First-principles data

PET-MAD-S 1.6+D3(BJ) (machine-learned potential) gives rhombohedral Au3TaSSe3 (space group R3m) (remark: without LO-TO splitting) a highest zone-center phonon frequency of 365 cm⁻¹. AFQMC gives monoclinic SrSe2 (space group C2/c) a cohesive energy of 3.849 eV/atom. PBEsol predicts that FeIr3 (space group R-3m) has a density of states within about 0.4 eV of the Fermi level of 1.230 states/eV per atom, a spin polarisation near the Fermi level of 4.72 % and a largest spin moment on one atom of 0.853 μB. optPBE-vdW gives VAu3 (space group I4/mmm) (remark: not the ground state) a net magnetic moment of 0.6 μB per atom. LC-ωPBE+SOC gives RbMg4Sb3 (space group P4/mmm) (at 4 GPa) (remark: without LO-TO splitting) a highest zone-center phonon frequency of 316 cm⁻¹. SevenNet-l3i5 (machine-learned potential) gives tetragonal Sc3Ni2Zn (space group P4/mmm) (remark: without LO-TO splitting) a highest zone-center phonon frequency of 258 cm⁻¹. r2SCAN0 predicts that tetragonal BSi2As (space group I-42d) (at 4.5 GPa) has a calculated band gap of 1.3 eV. MS-PBEl gives monoclinic BaSiS3 (space group C2/m) a formation energy of -1.4 eV per atom. PBEsol+U predicts that monoclinic RuAsSe (space group P21/c) has a volume of 17 Å³ per atom. LDA predicts that tetragonal ScRhAu2 (space group P4/mmm) (+1.5% uniaxial strain along [110]) has a density of states within about 0.2 eV of the Fermi level of 0.135 states/eV per atom, an energy relative to the unstrained cell of 1.289 meV/atom and a uniaxial stress, positive in tension of 1.952 GPa. PET-OMat-S (machine-learned potential) gives tetragonal CaPdGa2Si (space group I4mm) a lowest optical phonon at the zone centre (negative if imaginary) of 109.1 cm⁻¹. PBEsol gives tetragonal FeCd2Ag (space group P4/mmm) (+1% biaxial strain in the (001) plane) (remark: doubtful) a strain normal to the (001) plane of -1.541 %.